Calculated properties

formula	symmetry	theory	calculated minimum vertical band gap [eV]
CaAl$_2$As$_2$	P6$_3$/mmc, #194	GW (G0W0@r2SCAN)	2.099